First-principles data

Within HSE03, VSiO₃ (#15) (remark: not the ground state) is found to have a theoretical E_g of 2.11 eV.
LiIn₂BiS₂ (#119) was studied in BEEF-vdW, where its theoretical E_g equals 0.00 eV.